Computed values

According to ωB97M-V//ωB97X-D3(BJ), gaseous PtCl(PMe3) (name: chloro(trimethylphosphine)platinum) (remark: not checked against measurements) has an adiabatic electron affinity Eea of 2.13 eV.
According to rev-vdW-DF2, the reaction RuF5* → RuF4* + F* on Al/Ru-terminated RuAl(110) (remark: this method missed its lab check; it probably has a faster way to split; further bonds break past the saddle) has a transition-state energy relative to the adsorbed reactant of 0.10 eV and a transition-state level on the energy profile, with the gas-phase reactant as zero of -5.33 eV.
According to r2SCAN ΔSCF on r2SCAN+rVV10 geometries, an O atom (bonded to 2 Si of the surface) of adsorbed atomic O on a-Si3N4 with 4.3 F/nm² and 4.3 NH/nm² (adsorbate coverage of 0.86 per nm²) (remark: not checked against measurements; one small patch, and a learned potential made the glass; the surface is metastable, as it has a lower form; a bond of the surface opens) has an O 1s core-level shift with respect to O bound to 2 H atoms in gaseous H2O of -2.63 eV, an O 1s initial-state shift vs. O bound to 2 H in H2O(g) of 0.47 eV and an electronic relaxation part of the oxygen 1s XPS shift, referenced to O attached to 2 H in H2O vapour of -3.10 eV.
At the rev-vdW-DF2 level, an ordered monolayer of the alkene C6H12 (Si-H* + R-CH=CH2 → Si-CH2CH2R*, R = butyl) on hydrogen-terminated silicon (110) surface with a single hydrogen atom on every outermost silicon atom (remark: this kind of calculation missed its lab check) shows a molecular surface concentration (3.19 or 4.79, whichever has the lower energy per molecule) of 4.79 molecules/nm².
At the r2SCAN on HSE06 geometries level, aluminum-site magnesium next to nitrogen-site sulfur in wurtzite aluminum nitride (P63mc, no. 186) (charge +1, spin 1/2, about Cs symmetry, nucleus: S with 3 Al at 2.19 to 2.22 Å and 1 Mg at 2.35 Å, part of the defect, 3.16 Å from the atom with the most spin) shows a net spin within the atom's Voronoi cell of 0.052 electrons.
At the harmonic transition-state theory on RPBE//rev-vdW-DF2 level, the surface reaction CHCHCHCHC* → CHCCHCHC* + H* over η2-CuAl(001) (Al/Cu termination, b < c < a setting) shows a log10 kf(200 °C) in s⁻¹ of -1.8, a log10 kf(300 °C) in s⁻¹ of 0.8, a log10 kf(400 °C) in s⁻¹ of 2.6 and a lg(k_rev/s⁻¹) at 300 °C, site-normalised, unit coverages of 4.2.
At the HSE06-D3(BJ) on r2SCAN+rVV10 geometries level, one H2S molecule on free-standing graphene with a ten-atom hole (two fused rings) whose 8 rim atoms each carry one H (remark: r2SCAN+rVV10 missed its lab check on the few such cases measured) shows a physisorption energy (negative if bound) of -0.277 eV.
At the HISS level, substitutional sulfur next to substitutional tin in diamond-cubic germanium (Fd-3m, no. 227) (total spin moment of 0 μB in the +2 charge state and 1 μB in the +1 charge state) (remark: such values missed their lab check) shows a reorganisation energy λ for q = +2, starting at the q = +1 equilibrium geometry of 0.04 eV, an electron–phonon coupling strength (Huang–Rhys factor) in charge state +2, from the geometry of charge state +1 of 2.7, an effective phonon frequency ħΩ for charge state +2 in the +2/+1 configuration coordinate diagram of 15 meV, a reorganisation energy λ for q = +1, starting at the q = +2 equilibrium geometry of 0.04 eV, an electron–phonon coupling strength (Huang–Rhys factor) in charge state +1, from the geometry of charge state +2 of 2.5 and an effective phonon frequency ħΩ for charge state +1 in the +2/+1 configuration coordinate diagram of 15 meV.
According to harmonic transition-state theory on r2SCAN+rVV10//rev-vdW-DF2, dissociation of adsorbed Al(iPr-amd)I2 into adsorbed AlI2 and adsorbed iPr-amd on Al-terminated Ni2Al3(10-11) (iPr-amd: N,N'-diisopropylacetamidinate) (remark: the same calculation in rev-vdW-DF2 missed its lab check on barriers; the barrier may be far too high, as the path may not begin at the reactant's lowest pose; only an estimate, as no saddle converged) has a log10 kf(200 °C) in s⁻¹ of 0.6, a log10 kf(300 °C) in s⁻¹ of 3.0, a log10 kf(400 °C) in s⁻¹ of 4.7, a lg(k_rev/s⁻¹) at 300 °C, site-normalised, unit coverages of -1.2 and a log10 of the reactive uptake coefficient per gas-surface collision at T = 300 °C of 0.0.
According to r2SCAN+rVV10, Ta(NMe2)5 adsorbed on fluorinated bixbyite Y2O3(111), with 3.1 bridging F per nm² (coverage 0.52 × 10¹⁴ cm⁻², molecular state) has a net QTAIM charge of the adsorbate of -0.04 e and a change in vacuum level on adsorption of -0.34 eV.
At the B3LYP-D4/C-PCM level, the third intermediate in the aqueous cleavage of the Si-O bond of Si(OH)2F-OH by water (helped by H3PO4) (3 further explicit waters, etchant at 1 mol/L, associative path; at this point: adduct) shows a d(Si–O) for the bond to the leaving group of 1.848 Å.
According to r2SCAN+rVV10, the band of the antisymmetric deformation of CH3 bonded to N (3 modes per cell) at the reacting site after the step SiMe3(NMe2) → SiMe3* + NMe2* on InP(110), clean surface (simulation cell of 1.5 nm²) (remark: not checked against measurements; the product may have lower forms) has an out-of-plane IR intensity per cell of 3.2 km/mol.
According to r²SCAN, C on O's site next to a vacancy of O in monoclinic HfO2 (P21/c) (on the O site with 4 Hf neighbours at a mean 2.20 Å and the O site with 3 Hf neighbours at a mean 2.08 Å, net spin 1 μB at charge +1 and 0 μB at charge 0) (remark: one charge is never the lowest (negative U); such energies were too low in their lab check) has a vertical photoluminescence energy for electron capture at charge +1 of 1.98 eV and a vertical optical transition energy for electron ionization at q = 0 of 3.90 eV.
According to HSE06, an O-vacancy–2F complex near the interface of a SiO2 overlayer on the polar Al0.25Ga0.75N faces (1.0 Å into amorphous SiO2 from interface 1 (metal-polar Al0.25Ga0.75N(0001)/SiO2)) (remark: one site in one model; not checked against measurements) has a binding energy (positive if bound) relative to 2 separate atoms of interstitial F 4.1 Å into the amorphous SiO2 (Fermi level at the CBM of Al0.25Ga0.75N) of 2.03 eV.
At the r2SCAN+rVV10 level, a surface Si atom (bonded to Si and 4 Ti, and to Ta of the adsorbate; level with the adsorbate-free surface's top heavy atom) beside intact adsorbed Ta(NtBu)(NEt2)3 on clean C54-TiSi2(001) (adsorbate coverage of 0.64 per nm²) (remark: the thin slab distorts; the surface is metastable, as it has a lower form; partly dissociated, with a bond stretched by over 18%; at best metastable, as a reacted form is lower; a bond of the surface opens) shows an interatomic distance between bonded Si atoms of 2.50 Å, a Si-Ti bond length (min) of 2.55 Å, a Si-Ti bond length (max) of 2.73 Å and a substrate–adsorbate bond distance d(Si–Ta) of 2.78 Å.
According to ωB97M-V/SMD//B3LYP-D4, the H3PO4-promoted aqueous-phase hydrolysis of the Si-N linkage in the Si(NH2)3-NHSi(CH3)3 cluster representing SiCN (3 additional explicit waters, etchant concentration 1 mol/L, associative mechanism, alternative to the lowest-energy path located) (remark: this method missed its lab check; rough, as a constrained structure stands in for a saddle; ωB97M-V's Si-N barriers are far below those from measured etch rates) has an activation free energy at 25 °C (largest rise from the reactants or any earlier minimum) of 40.5 kJ/mol.
At the r2SCAN+rVV10 level, a gain peak (mostly the O-H stretch of OH bonded to two Al) in the infrared difference spectrum (after less before, reacting groups only, field normal to the surface, 20 cm-1 line width) of the step O-SiMe3* + TiCl4 → O-TiCl3* + SiMe3Cl (earlier: SiMe3(NMe2) binds at O-H and loses NMe2 as HNMe2) on hydroxylated α-Al2O3(0001) (15.3 bridging OH/nm²) (simulation cell of 1.4 nm²) (remark: such values missed their lab check in r2SCAN+rVV10; the product may have lower forms) shows a vibrational frequency in the harmonic approximation of 3834 cm^-1.
At the rev-vdW-DF2 level, the Hf_Sc defect in the topmost plane of the Sc-terminated (010) surface of ScSi (axis convention c < a < b) (remark: run without spin, though it may be magnetic) shows a perpendicular height of hafnium measured from the outermost atoms of the clean surface of -0.10 Å, an off-site relaxation distance of hafnium of 0.10 Å, a distance between Hf and the closest Si atom of 2.71 Å, a distance between Hf and the closest Sc atom of 3.11 Å, an AIM atomic charge q_Hf of 1.07 e and a maximum host-atom displacement of 0.03 Å.
At the HSE06 on r2SCAN geometries level, a Zn atom (bonded to 4 O; 3.73 Å from the defect) at an O vacancy with two H 2.1 and 4.1 Å away (charge +2; as one H on metal and a hydroxyl; the missing O was bonded to 1 In and 2 Ga; the metals nearest to the vacant site are Ga at 2.4 Å, In at 2.5 Å, Ga at 2.6 Å, In at 3.2 Å and In at 3.3 Å) in amorphous In-Ga-Zn oxide (In:Ga:Zn = 3:2:1) (remark: such values missed their lab check; a learned potential made the glass) shows a nuclear quadrupole coupling constant C_Q of ⁶⁷Zn of -20.5 MHz.
According to r2SCAN+rVV10, the reaction Zn-O-H* + LaCp3 → Zn-O-La(C5H5)2* + CpH (next cycle's ligand exchange; following O-H* + ZnMe2 → O-ZnMe* + CH4 and then O-ZnMe* + H2O → O-Zn(OH)* + CH4; the grafted Zn is bonded to one O and one OH of the surface) on α-cristobalite SiO2(101) with a single-silanol density of 4.9 nm⁻² (simulation cell of area 1.63 nm²) has an E_HOMO (slab, vs. vacuum, before reaction) of -7.45 eV and an energy of the slab's lowest unoccupied state relative to the vacuum level before reaction of -1.85 eV.
At the ωB97X-D3(BJ) level, gaseous W((CH3)3CN)2(N(CH3)2)(SiH3) shows a total dipole moment of 2.73 D.
According to HSE06, zirconium-site vanadium in monoclinic zirconium oxide (global-minimum configuration found for each charge state) (remark: the supercell may bias an open shell's anisotropy; not checked against measurements) has a change in defect formation energy at -1.5% volumetric strain under hydrostatic deformation, charge state 0 of -101 meV, a change in defect formation energy at +1.5% volumetric strain under hydrostatic deformation, charge state 0 of 74 meV, a ΔE_form (-2% biaxial strain, (001) plane, q = 0) of -334 meV, a ΔE_form (+2% biaxial strain, (001) plane, q = 0) of 222 meV, a change in defect formation energy at -1% strain under uniaxial stress along [100], charge state 0 of -27 meV and a change in defect formation energy at +1% strain under uniaxial stress along [100], charge state 0 of 28 meV.
According to ωB97M-V/C-PCM//B3LYP-D4, the aqueous cleavage of the Si-As bond of SiF3-AsH2 (a cluster model of arsenic-doped silicon) by F⁻ (3 further explicit waters, etchant at 1 mol/L, associative path) (remark: this method missed its lab check; the change with temperature is unreliable) has a log10 of the Eyring rate constant per bond (s⁻¹) at 80 °C and 1 M etchant of 4.8.
At the r²SCAN level, Li/B co-doped zinc-blende ZnO (8.33% Li and 8.33% B, as fractions of cation sites) (cell and ions relaxed to zero stress, single Zn40Li4B4O48 SQS cell) (remark: not checked against measurements) shows a unit-cell parameter a of 4.465 Å.
According to r2SCAN+rVV10, the ligand transfer Cl* + Sn(acac)2 → acac* + SnCl(acac), which hands acac to a top Ni atom (originally bonded to 5 Cl) on NiCl2(10-14) slab (cell area 1.44 nm²) has a zero-point contribution to the reaction energy with reactants and products both at infinite separation of 0.00 eV.
At the r2SCAN+rVV10//rev-vdW-DF2 level, dissociation of adsorbed SiH3N(CH3)2 into adsorbed SiH2N(CH3)2 and adsorbed H on Ni-terminated δ-Ni2Si(100), axes ordered b < a < c, at a PF3 precoverage of 2.9 nm⁻² (A = 1.05 nm²) (remark: the same calculation in rev-vdW-DF2 missed its lab check on clean surfaces' barriers; the layer rearranges into a higher form than its reference, and a lower one may exist) shows a transition-state level on the energy profile, with the gas-phase reactant as zero of -2.11 eV and a transition-state destabilisation relative to the clean surface, both energies referenced to the gas (positive = less stable) of 0.32 eV.
According to r²SCAN, bulk GaN (P63mc) in which yttrium occupies 2.78% of the gallium positions (impurity density 1.2×10²¹ cm⁻³) (neutral dopants on a regular lattice, r2SCAN cell of the dopant-free crystal, SOC off) (remark: not checked against measurements) has a mean E − E_VBM of the Y d level in the CB of 5.35 eV, a lower edge of the resonant Y d level in the CB with respect to the VBM of 5.12 eV, a maximum energy of the Y d band within the conduction band (VBM = 0) of 5.61 eV, an Y d-level occupancy (level in the CB) of 0.0 % and a fraction of the conduction-band Y d level localized on Y of 33 %.
According to r²SCAN, a Zn atom (bonded to 4 O; 2.62 Å from the defect) at an O vacancy holding one H (charge +1; as H on metal; the missing O was bonded to 1 Ga and 3 Zn; nearest metals Ga at 1.8 Å, Zn at 2.1 Å, Zn at 2.6 Å, Zn at 2.8 Å and Ga at 3.2 Å) in amorphous Ga-Zn oxide (Ga:Zn = 1:5) (remark: such values missed their lab check; a learned potential made the glass) has a nuclear quadrupole coupling constant C_Q of ⁶⁷Zn of 33.6 MHz and a quadrupolar asymmetry parameter ηQ of 0.23.
At the r2SCAN+rVV10 level, anion-site As-doped (4.17%) layered hexagonal AlN, constrained flat (no applied stress or strain, modeled with an Al48N46As2 cell) shows a mean Bader charge on Al atoms of 2.52 e, a mean Bader charge on N atoms of -2.52 e and a mean Bader charge on As atoms of -2.35 e.
According to PBEsol (partly with r2SCAN force constants) + T-matrix, interstitial magnesium in ZB gallium(III) arsenide (in the q = +2 charge state) (remark: not checked against measurements; the defect's scattering is probably a little low; a charged defect's resonance can depend on the cell's size) has a lowest phonon scattering resonance frequency (sharp or broad) from phase-shift analysis of 3.2 THz.
According to HSE06 on r2SCAN geometries, an O atom (bonded to 1 In and 2 Ga; to 2 In and 2 Ga without the defect; 2.19 Å from the defect) at an O vacancy holding two H (charge 0; as two H on metals; the missing O was bonded to 2 In and 2 Ga; nearest metals Ga at 2.2 Å, In at 2.3 Å, In at 2.4 Å, Ga at 2.5 Å and In at 3.4 Å) in a-InGaZnO (In:Ga:Zn = 2:3:1) (remark: such values missed their lab check; a learned potential made the glass) has a C_Q (e²qQ/h) of ¹⁷O of 5.98 MHz.
At the r²SCAN level, the hafnium vacancy next to the oxygen vacancy in zircon-type hafnium orthosilicate (charge 0, atom: O with 1 O at 1.49 Å, 1 Si at 1.71 Å and 1 Hf at 2.37 Å, 2.3 Å from the defect) shows a ground-state Bader charge of O of -0.84 e and a shift in the QTAIM atomic charge of O from its value in the defect-free crystal of 0.64 e.